Ag3As11 [Cm], -1% biaxial strain in the (001) plane | HSE06 | longest Ag–X distance (X = first-shell neighbor) 2.731 angstrom
ZnGePAs [R3m, No. 160], at 1 GPa | LDA | softest optical mode frequency at q = 0 (negative if unstable) 65.43 cm⁻¹
CaYPt4Ga2 [P-6m2, No. 187] | N12 | ΔHf -0.87 eV atom⁻¹
TiRuAl6 [P4/mmm, No. 123] | PBEsol | softest optical mode frequency at q = 0 (negative if unstable) 108.9 cm⁻¹
MgY3O [Pm-3m, No. 221] | LDA | ΔHf -1.41 eV atom⁻¹
Mg2ZnS3 [P-3m1], on the lattice of Mg2ZnSe3 | GW (G0W0 from HSE06) | calculated VBM–CBM gap 2.94 eV
MoGeSi [I4mm] | LDA | ΔHf -0.39 eV atom⁻¹
Li3ScAs2 [P-3m1, No. 164] | r2SCAN | compression modulus 61 GPa